{"formula": "amorphous-phase InGaZnO₄", "case": "O atom (bonded to 1 In, 1 Ga and 2 Zn; to 1 In, 1 Ga and 1 Zn without the defect; 3.79 Å from the defect) at an O vacancy (charge +2; the missing O was bonded to 1 In, 1 Ga and 1 Zn; nearest metals In at 2.1 Å, Ga at 2.3 Å, Zn at 2.4 Å, In at 3.0 Å and In at 3.4 Å)", "xc": "HSE06 on r2SCAN geometries", "remark": "such values missed their lab check; a learned potential made the glass", "¹⁷O C_Q [MHz]": 3.82}